At the r2SCAN with semicore states level, an O atom (bonded to 2 In and 1 Zn at 1.90 to 2.13 Å) in low-density a-InGaZnO4 (ρ = 5.24 g/cm³) (defect-free, melt-quenched sample 5) (remark: such values missed their lab check; a learned potential made the glass) shows an electric quadrupole coupling constant C_Q of the O-17 nucleus of 5.48 MHz.